Calculated properties

| Crystal | Symmetry | Case | expt. | Theory | Remark | Result |
|---|---|---|---|---|---|---|
| chalcopyrite silver gallium sulfide | - | - | band gap 2.6 eV | r2SCANh | - | calculated band gap 2.26 eV |
| (21-31) ULa6O12 surface | R-3, #148 | - | - | r2SCAN | - | surface energy 0.88 J/m² |
| MgBaO2 | P3_121, #152 | - | - | B3LYP | - | net magnetic moment 0.00 μB per atom |
| MgTl2Cl4 | I4/mmm, #139 | - | - | r2SCAN | - | density 4.89 g/cm³; energy above competing phases 8 meV/atom; cohesive energy 3.19 eV/atom |
| HfNaCsTe3 | C2/c, #15 | - | - | r2SCAN | - | lattice thermal conductivity in its best direction at 300 K by the Boltzmann equation in r2SCAN 0.66 W/(m K) |
| AlCdAgTe3 | Cm, #8 | - | - | AMSET (on r2SCAN's bands) | - | mobility of electrons in the photodiode 486.7 cm²/(V s); mobility of holes in the photodiode 61.6 cm²/(V s) |
| C54 titanium digermanide | Fddd, #70 | - | - | G₀W₀@r2SCAN | - | lifetime of electrons at 2 eV by G0W0 8.4 fs; inelastic mean free path of electrons at 2 eV by G0W0 2.2 nm; inelastic mean free path of electrons at 5 eV by G0W0 0.9 nm; lifetime of holes at 2 eV by G0W0 7.8 fs; inelastic mean free path of holes at 2 eV by G0W0 4.3 nm |
| spinel zinc gallate | - | temperature: 300 | thermal conductivity 22.1 W/(m K) (spinel, single crystal, 298 K) | Boltzmann equation in the hybrid HSE06 | - | mean lattice thermal conductivity at 300 K by the Boltzmann equation in HSE06 23.32 W/(m K); lattice thermal conductivity in its worst direction at 300 K by the Boltzmann equation in HSE06 23.32 W/(m K); ratio of the best direction's lattice thermal conductivity to the worst's at 300 K by the Boltzmann equation in HSE06 1.00; mean width of the phonons, as a share of their frequency, at 300 K by the Boltzmann equation in HSE06 1.59 %; share of the lattice thermal conductivity that is tunnelling between modes at 300 K by the Boltzmann equation in HSE06 3.15 % |
| ThBiTe | P4/nmm, #129 | - | - | r2SCAN+rVV10 | - | formation energy -1.09 eV per atom |
| Ta2S | C2/m, #12 | - | - | r2SCAN | - | calculated band gap 0.00 eV |
| GaNaS2 | I-42d, #122 | - | - | HSE06 | - | calculated least direct gap 3.81 eV |
| half-Heusler PtMgSb | F-43m, #216 | - | - | PBEsol | - | calculated band gap 0.00 eV |
| Bi2Sc4O | I4/mmm, #139 | - | - | r2SCAN | - | density 6.90 g/cm³; energy above competing phases 104 meV/atom; cohesive energy 4.72 eV/atom; states at Fermi level 0.52 per eV per atom |
| Na2AuP | Cmcm | - | - | AMSET without the carriers' screening of phonons (r2SCAN's bands fitted to HSE06's, with spin-orbit coupling) | - | mobility of electrons at 600 K by AMSET 84 cm²/(V s); peak power factor with electrons at 600 K by AMSET 14.6 μW/(cm K²); Seebeck coefficient with 10¹⁹ electrons per cm³ at 600 K by AMSET -275 μV/K; peak figure of merit with electrons at 600 K for an assumed lattice 0.55; mobility of electrons at 600 K by AMSET along the second-best axis 28 cm²/(V s); rate at which polar phonons scatter electrons in the pure crystal at 600 K 100.3 per ps |
| Ag2ZnSiO4 | Pc | bands: hse06, direction: fastest, kelvin: 300, field: 100, length: 50, deformation: 2.3 | - | ensemble Monte Carlo (on r2SCAN's valleys corrected by HSE06, with an input set by hand) | with an input chosen by hand | maximum drift velocity of electrons 1.91 10⁷ cm/s; field at which electrons reach 90% of their maximum velocity 290 kV/cm; field at the electrons' peak velocity 400 kV/cm; drift velocity of electrons at 100 kV/cm 0.82 10⁷ cm/s; mean energy of electrons at 100 kV/cm 0.055 eV; mean velocity of electrons over their first 50 nm at 100 kV/cm 0.78 10⁷ cm/s |
| chalcopyrite silver gallium telluride | - | - | - | HSE06 with spin-orbit coupling, on the junction's k-mesh | - | calculated band gap of the junction's crystal, with spin-orbit coupling 1.02 eV |
| Hf3GeO8 | I-42m, #121 | - | - | r2SCAN | - | volume 10.8 Å³ per atom |
| YSc3S6 | P21/m | - | - | strained cells' levels (r2SCAN, without spin-orbit coupling) | - | electrons' deformation potential 3.1 eV |
| MgMnC2O6 | R-3, #148 | - | - | Boltzmann equation in r2SCAN+U | - | share of the lattice thermal conductivity that is tunnelling between modes at 300 K by the Boltzmann equation in r2SCAN+U 3.72 %; mean width of the phonons, as a share of their frequency, in r2SCAN+U at 300 K 1.4 % |
| barium polonide (BaPo) | Fm-3m, #225 | (100)-oriented surface | - | r2SCAN+rVV10 | - | surface energy 0.36 J/m² |
| Pt7Ca3Si4 | C2/m, #12 | - | - | r2SCAN | - | net magnetic moment 0.00 μB per atom |
| (20-21) Co3W surface | P-6m2, #187 | - | - | r2SCAN | - | surface energy 2.09 J/m² |
| wurtzite GaN | P63mc | - | - | an optimally tuned hybrid (PBE-based, with a spin-orbit correction) | - | calculated excess of the least direct gap over the band gap, by the optimally tuned hybrid 0.00 eV |
| aluminum arsenate (AlAsO4) | P3_121, #152 | - | - | r2SCAN | - | lattice thermal conductivity in its best direction at 300 K by the Boltzmann equation in r2SCAN 6.76 W/(m K) |